{"compound": "Ti3Ru2O11", "space_group": "C2/c", "method": "r2SCAN, with HSE06's ε∞", "maximum zone-center phonon frequency with LO-TO splitting [1/cm]": 831, "refractive index for light polarised along the slowest principal axis": 3.65}
{"compound": "mitrofanovite Pt3Te4", "method": "the bands' velocities (r2SCAN, with PBEsol's spin-orbit correction)", "r²SCAN intraband plasma frequency with spin-orbit coupling correction, if any [eV]": 3.78}
{"compound": "2H-ZnS", "experiment": "density = 4.09 g/cm³ (wurtzite 2H, X-ray density); ZnS (phase not stated): cohesive energy = 615.51 kJ/mol (atomisation enthalpy at 298 K)", "method": "r²SCAN", "density ρ [g cm⁻³]": 4.13, "formation energy ΔEcp relative to the most competing phases [meV per atom]": -597, "E_coh per atom [eV per atom]": 3.19}
{"compound": "LiHf3S6", "space_group": "P-3m1", "method": "r2SCAN+rVV10", "compression modulus [GPa]": 46}
{"compound": "ZrMo6O20", "space_group": "C2/m", "method": "rev-vdW-DF2", "formation energy [eV per atom]": -2.20}
{"compound": "ScCuGa4", "space_group": "I4/mmm", "method": "PBEsol", "density ρ [g cm⁻³]": 6.94, "formation energy ΔEcp relative to the most competing phases [meV per atom]": 21, "DOS at EF [per eV per atom]": 0.30}
{"compound": "CsAgGe2Cl6", "space_group": "Pa-3", "method": "r²SCAN", "mean atomic volume [Å^3/atom]": 30.6}
{"compound": "Ti2O2Te", "space_group": "P42/nmc", "method": "r2SCAN+U", "formation energy [eV per atom]": -2.29}